DFT results

Calculations on a Zn atom (bonded to 4 O at 1.96 to 2.06 Å) in In-Zn-O in the amorphous phase (In:Zn at. ratio 2:1) (defect-free, melt-quenched sample 6) with LAK on r2SCAN geometries (remark: such values missed their lab check; a learned potential made the glass) yield a quadrupole coupling C_Q of ⁶⁷Zn of -15.6 MHz.
With LAK on r2SCAN geometries, we obtain for a Zn atom (bonded to 4 O; 2.72 Å from the defect) at an O vacancy holding two H (charge 0; as two H on metals; the missing O was bonded to 2 In and 1 Ga; nearest metals In at 1.8 Å, Ga at 2.0 Å, In at 2.9 Å, Zn at 3.1 Å and In at 3.3 Å) in amorphous In-Ga-Zn oxide (In:Ga:Zn = 3:1:1) (remark: such values missed their lab check; a learned potential made the glass; includes a lasting rearrangement of the glass) a quadrupole coupling C_Q of ⁶⁷Zn of 19.1 MHz.
Calculations on a Zn atom (bonded to 4 O; 3.62 Å from the defect) at an O vacancy (charge +2; the missing O was bonded to 2 Ga and 1 Zn; nearest metals Zn at 2.6 Å, Ga at 2.9 Å, Ga at 3.0 Å, Zn at 3.1 Å and Zn at 3.2 Å) in amorphous In-Ga-Zn oxide (In:Ga:Zn = 1:1:2) with HSE06 on r2SCAN geometries (remark: such values missed their lab check; a learned potential made the glass; includes a lasting rearrangement of the glass) yield a quadrupole coupling C_Q of ⁶⁷Zn of -9.0 MHz.
Calculations on a Zn atom (bonded to 4 O; 2.47 Å from the defect) at interstitial H (charge -1; as a hydroxyl; nearest metals Zn at 2.5 Å, Zn at 2.5 Å, Zn at 2.8 Å, Zn at 2.9 Å and Ga at 3.0 Å) in amorphous Ga-Zn oxide (Ga:Zn = 1:5) with r²SCAN (remark: such values missed their lab check; a learned potential made the glass; metals trap two of the electrons, and in HSE06 such forms are almost never as stable as charge +1; includes a lasting rearrangement of the glass) yield a quadrupole coupling C_Q of ⁶⁷Zn of 14.9 MHz and a field-gradient asymmetry η of 0.18.
With r²SCAN, we obtain for a Zn atom (neighbours O at 2.00, 2.00, 2.19 and 2.28 Å; H at 1.59 Å; nearest metal Zn at 2.96 Å; 1.59 Å from the defect) at interstitial H (charge -1; as H on metal; nearest metals Zn at 1.6 Å, Ga at 1.7 Å, Zn at 3.0 Å, Ga at 3.2 Å and In at 3.3 Å) in amorphous InGaZnO4 cooled from the melt at 3 K/ps (remark: such values missed their lab check; a learned potential made the glass; usually not the lowest form at this charge) a quadrupole coupling C_Q of ⁶⁷Zn of 31.3 MHz and a field-gradient asymmetry η of 0.82.
Calculations on a Zn atom (bonded to 4 O at 1.93 to 1.98 Å) in Ga-Zn-O in the amorphous phase (Ga:Zn at. ratio 2:1) (defect-free, melt-quenched sample 6) with r2SCAN with semicore states (remark: such values missed their lab check; a learned potential made the glass) yield a quadrupole coupling C_Q of ⁶⁷Zn of -17.0 MHz.
With HSE06 on r2SCAN geometries, we obtain for a Zn atom (bonded to 4 O; 3.68 Å from the defect) at an O vacancy holding one H (charge -1; as H on metal; the missing O was bonded to 2 In and 2 Zn; nearest metals In at 2.2 Å, In at 2.3 Å, Zn at 2.4 Å, Ga at 2.9 Å and Zn at 3.0 Å) in amorphous multicomponent oxide with In, Ga and Zn cations in a mole ratio of 2:1:3 (remark: such values missed their lab check; a learned potential made the glass; it may ionize in a larger cell; metals trap two of the electrons, and in HSE06 such forms are almost never as stable as charge +1; the sign means little, as η is near 1) a quadrupole coupling C_Q of ⁶⁷Zn of -12.2 MHz.
With r²SCAN, we obtain for a Zn atom (bonded to 4 O; 2.74 Å from the defect) at an O vacancy holding one H (charge -1; as H on metal; the missing O was bonded to 2 In and 2 Zn; nearest metals Zn at 1.9 Å, In at 2.1 Å, In at 2.3 Å, Zn at 2.7 Å and Zn at 3.2 Å) in In-Zn-O in the amorphous phase (In:Zn at. ratio 1:2) (remark: such values missed their lab check; a learned potential made the glass; it may ionize in a larger cell; metals trap two of the electrons, and in HSE06 such forms are almost never as stable as charge +1) a quadrupole coupling C_Q of ⁶⁷Zn of 23.2 MHz and a field-gradient asymmetry η of 0.32.
Calculations on a Zn atom (bonded to 5 O; 3.07 Å from the defect) at interstitial H (charge +1; as a hydroxyl; nearest metals Zn at 2.4 Å, Zn at 2.5 Å, Zn at 2.5 Å, In at 2.6 Å and In at 2.7 Å) in amorphous multicomponent oxide with In, Ga and Zn cations in a mole ratio of 5:1:3 with r²SCAN (remark: such values missed their lab check; a learned potential made the glass; the structure isn't a minimum in HSE06; includes a lasting rearrangement of the glass) yield a quadrupole coupling C_Q of ⁶⁷Zn of 13.7 MHz and a field-gradient asymmetry η of 0.58.
With HSE06 on r2SCAN geometries, we obtain for a Zn atom (bonded to 2 O and 1 H; to 4 O without the defect; 1.32 Å from the defect) at an O vacancy holding one H (charge -1; as H on metal; the missing O was bonded to 1 Ga and 3 Zn; nearest metals Zn at 1.3 Å, Ga at 1.7 Å, Zn at 2.0 Å, Zn at 2.1 Å and Zn at 3.2 Å) in Ga-Zn-O in the amorphous phase (Ga:Zn at. ratio 1:2) (remark: such values missed their lab check; a learned potential made the glass; it may ionize in a larger cell; metals trap two of the electrons, and in HSE06 such forms are almost never as stable as charge +1) a quadrupole coupling C_Q of ⁶⁷Zn of 14.1 MHz.
With LAK on r2SCAN geometries, we obtain for a Zn atom (bonded to 4 O; 3.77 Å from the defect) at an O vacancy holding one H (charge +1; as H on metal; the missing O was bonded to 2 In and 1 Ga; nearest metals Ga at 1.8 Å, In at 2.5 Å, In at 2.5 Å, Zn at 3.2 Å and In at 3.6 Å) in amorphous multicomponent oxide with In, Ga and Zn cations in a mole ratio of 5:1:6 (remark: such values missed their lab check; a learned potential made the glass) a quadrupole coupling C_Q of ⁶⁷Zn of -21.2 MHz.
With r²SCAN, we obtain for a Zn atom (bonded to 4 O; 3.96 Å from the defect) at an O vacancy with one H 3.5 Å away (charge -1; as H on metal; the missing O was bonded to 2 In and 1 Zn; the metals nearest to the vacant site are In at 1.6 Å, Zn at 1.7 Å, Zn at 1.8 Å, In at 3.6 Å and Zn at 4.0 Å) in amorphous multicomponent oxide with In, Ga and Zn cations in a mole ratio of 2:1:2 (remark: such values missed their lab check; a learned potential made the glass; metals trap two of the electrons, and in HSE06 such forms are almost never as stable as charge +1) a quadrupole coupling C_Q of ⁶⁷Zn of 19.0 MHz and a field-gradient asymmetry η of 0.54.
With r2SCAN with semicore states, we obtain for a Zn atom (bonded to 5 O at 2.01 to 2.16 Å) in amorphous In-Zn oxide (In:Zn = 1:5) (defect-free, quenched sample 4) (remark: such values missed their lab check; a learned potential made the glass) a quadrupole coupling C_Q of ⁶⁷Zn of 21.1 MHz.
Calculations on a Zn atom (bonded to 4 O at 1.92 to 2.06 Å) in amorphous multicomponent oxide with In, Ga and Zn cations in a mole ratio of 1:1:4 (defect-free, melt-quenched sample 6) with r2SCAN with semicore states (remark: such values missed their lab check; a learned potential made the glass) yield a quadrupole coupling C_Q of ⁶⁷Zn of 18.4 MHz.
With LAK on r2SCAN geometries, we obtain for a Zn atom (with a share of the trapped electrons; neighbours O at 1.88, 1.91 and 1.94 Å; nearest metal Zn at 2.80 Å; 2.42 Å from the defect) at an O vacancy (charge 0; the missing O was bonded to 2 In and 2 Zn; nearest metals Zn at 1.8 Å, In at 2.2 Å, In at 2.2 Å, Zn at 2.4 Å and Zn at 3.1 Å) in In-Zn-O in the amorphous phase (In:Zn at. ratio 1:3) (remark: such values missed their lab check; a learned potential made the glass; it may ionize in a larger cell) a quadrupole coupling C_Q of ⁶⁷Zn of 45.9 MHz and a field-gradient asymmetry η of 0.45.
With r²SCAN, we obtain for a Zn atom (bonded to 4 O; 3.66 Å from the defect) (the lower in coupling of 2 such) at an O vacancy holding one H (charge -1; as H on metal; the missing O was bonded to 1 In and 2 Zn; nearest metals Zn at 1.7 Å, Zn at 1.9 Å, In at 2.1 Å, Zn at 3.3 Å and Zn at 3.5 Å) in In-Zn-O in the amorphous phase (In:Zn at. ratio 1:1) (remark: such values missed their lab check; a learned potential made the glass; it may ionize in a larger cell; metals trap two of the electrons, and in HSE06 such forms are almost never as stable as charge +1) a quadrupole coupling C_Q of ⁶⁷Zn of -20.5 MHz and a field-gradient asymmetry η of 0.24.
Calculations on a Zn atom (bonded to 4 O and 1 H; to 4 O without the defect; 1.75 Å from the defect) at an O vacancy with one H 2.8 Å away (charge -1; as H on metal; the missing O was bonded to 3 In; the metals nearest to the vacant site are In at 1.9 Å, In at 2.0 Å, In at 2.5 Å, In at 3.1 Å and In at 3.2 Å) in amorphous In-Ga-Zn oxide (In:Ga:Zn = 4:2:3) with HSE06 on r2SCAN geometries (remark: such values missed their lab check; a learned potential made the glass; metals trap two of the electrons, and in HSE06 such forms are almost never as stable as charge +1) yield a quadrupole coupling C_Q of ⁶⁷Zn of 20.8 MHz.
With r²SCAN, we obtain for a Zn atom (bonded to 4 O; to 5 O without the defect; 2.50 Å from the defect) at an O vacancy (charge +2; the missing O was bonded to 2 In and 2 Zn; nearest metals Zn at 2.2 Å, In at 2.3 Å, In at 2.5 Å, Zn at 2.5 Å and In at 3.4 Å) in amorphous In-Ga-Zn oxide (In:Ga:Zn = 10:1:1) (remark: such values missed their lab check; a learned potential made the glass) a quadrupole coupling C_Q of ⁶⁷Zn of 49.9 MHz and a field-gradient asymmetry η of 0.04.
Calculations on a Zn atom (neighbours O at 1.99, 1.99, 2.01 and 2.08 Å; nearest metal Ga at 2.80 Å; 2.92 Å from the defect) at interstitial H (charge +1; as a hydroxyl; nearest metals Ga at 2.5 Å, Ga at 2.5 Å, Zn at 2.9 Å, In at 3.0 Å and In at 4.0 Å) in amorphous multicomponent oxide with In, Ga and Zn cations in a mole ratio of 1:2:1 with r²SCAN (remark: such values missed their lab check; a learned potential made the glass; includes a lasting rearrangement of the glass; the sign means little, as η is near 1) yield a quadrupole coupling C_Q of ⁶⁷Zn of -19.4 MHz and a field-gradient asymmetry η of 0.95.
Calculations on a Zn atom (bonded to 4 O; 3.28 Å from the defect) at an O vacancy holding one H (charge +1; as H on metal; the missing O was bonded to 2 Ga and 1 Zn; nearest metals Ga at 1.7 Å, Ga at 1.7 Å, Zn at 2.6 Å, Ga at 3.5 Å and Zn at 3.5 Å) in amorphous multicomponent oxide with In, Ga and Zn cations in a mole ratio of 2:3:1 with HSE06 on r2SCAN geometries (remark: such values missed their lab check; a learned potential made the glass; includes a lasting rearrangement of the glass) yield a quadrupole coupling C_Q of ⁶⁷Zn of 14.8 MHz.
With r²SCAN, we obtain for a Zn atom (bonded to 4 O; 2.70 Å from the defect) at interstitial H (charge -1; as a hydroxyl; nearest metals Zn at 2.7 Å, In at 2.7 Å, In at 3.1 Å, Zn at 3.2 Å and Ga at 3.3 Å) in amorphous In-Ga-Zn oxide (In:Ga:Zn = 1:4:1) (remark: such values missed their lab check; a learned potential made the glass; metals trap two of the electrons, and in HSE06 such forms are almost never as stable as charge +1) a quadrupole coupling C_Q of ⁶⁷Zn of -21.7 MHz and a field-gradient asymmetry η of 0.88.
Calculations on a Zn atom (bonded to 4 O; 2.91 Å from the defect) at interstitial H (charge +1; as a hydroxyl; nearest metals In at 2.5 Å, In at 2.6 Å, In at 2.7 Å, In at 2.8 Å and Zn at 2.9 Å) in amorphous In-Zn oxide (In:Zn = 5:1) with HSE06 on r2SCAN geometries (remark: such values missed their lab check; a learned potential made the glass) yield a quadrupole coupling C_Q of ⁶⁷Zn of -23.5 MHz.
Calculations on a Zn atom (bonded to 5 O; 3.27 Å from the defect) at interstitial H (charge +1; as a hydroxyl; nearest metals Ga at 2.4 Å, Zn at 2.6 Å, Zn at 2.6 Å, Ga at 2.8 Å and Zn at 3.1 Å) in amorphous multicomponent oxide with In, Ga and Zn cations in a mole ratio of 1:3:6 with r²SCAN (remark: such values missed their lab check; a learned potential made the glass) yield a quadrupole coupling C_Q of ⁶⁷Zn of 11.3 MHz and a field-gradient asymmetry η of 0.55.
Calculations on a Zn atom (bonded to 4 O at 1.92 to 2.07 Å) (the lower in coupling of 2 such) in amorphous Ga-Zn oxide (Ga:Zn = 1:1) (defect-free, quenched sample 6) with LAK on r2SCAN geometries (remark: such values missed their lab check; a learned potential made the glass) yield a quadrupole coupling C_Q of ⁶⁷Zn of -21.4 MHz.
Calculations on a Zn atom (bonded to 4 O; 3.74 Å from the defect) at an O vacancy with one H 3.1 Å away (charge -1; as H on metal; the missing O was bonded to 1 Ga and 2 Zn; the metals nearest to the vacant site are Zn at 1.6 Å, Ga at 1.6 Å, Zn at 2.2 Å, Zn at 2.6 Å and In at 3.3 Å) in amorphous In-Ga-Zn oxide (In:Ga:Zn = 2:1:1) with r²SCAN (remark: such values missed their lab check; a learned potential made the glass; the structure isn't a minimum in HSE06; it may ionize in a larger cell; metals trap two of the electrons, and in HSE06 such forms are almost never as stable as charge +1) yield a quadrupole coupling C_Q of ⁶⁷Zn of 21.1 MHz and a field-gradient asymmetry η of 0.89.
With HSE06 on r2SCAN geometries, we obtain for a Zn atom (bonded to 4 O; 3.19 Å from the defect) at interstitial H (charge -1; as a hydroxyl; nearest metals Ga at 2.5 Å, Ga at 2.8 Å, Ga at 2.8 Å, Ga at 2.8 Å and Zn at 3.2 Å) in Ga-Zn-O in the amorphous phase (Ga:Zn at. ratio 5:1) (remark: such values missed their lab check; a learned potential made the glass; metals trap two of the electrons) a quadrupole coupling C_Q of ⁶⁷Zn of 14.4 MHz.